First-principles data

With DFT-PBEsol, we obtain for monoclinic P21/c HfO2 co-doped with Al (6.25%) and W (3.12%) on the cation sublattice (stress-free, one quasi-random Hf29Al2WO64 cell) a tr(ε^S)/3 (static, relative) of 18.8, a lowest principal clamped static permittivity ε^S of 15.5, an ε2^S (static, ε1^S ≤ ε2^S ≤ ε3^S, principal values) of 19.5 and a highest principal static relative permittivity at constant strain of 21.5.